monoclinic Ti5Sn2 (C2/m) | r2SCAN | Ti 3d electron count per atom (filled states): 2.9 | Ti 3d-band center vs. EF (occupied states): -1.33 eV | Sn 5s electron count per atom (filled states): 1.4 | Sn 5s-band center vs. EF (occupied states): -8.22 eV | Sn 5p electron count per atom (filled states): 3.2 | Sn 5p-band center vs. EF (occupied states): -3.14 eV
Ta4Ir5Ga (Pmmm) | r2SCAN | Ta 5d electron count per atom (filled states): 3.9 | Ta 5d-band center vs. EF (occupied states): -3.14 eV | Ir 5d electron count per atom (filled states): 7.9 | Ir 5d-band center vs. EF (occupied states): -3.46 eV | Ga 4s electron count per atom (filled states): 1.1 | Ga 4s-band center vs. EF (occupied states): -7.84 eV